Simulation summary

1. calcite-type aluminum orthoborate: HSE06 theoretical bandgap energy 8.0 eV
2. tetragonal Mn$_{5}$FeAl$_{2}$ (P$\bar{4}$m2, No. 115): r²SCAN+rVV10, by a search for non-collinear orders net magnetisation with non-collinear spins allowed 3.92 μB per formula unit